DFT results

Calculations on La3UAs4 (Pm-3m) with r2SCAN+SOC (remark: doubtful: it includes the strain energy of another functional's geometry) yield a mixing energy relative to UAs and LaAs in the Fm-3m structure of 70.05 meV atom⁻¹.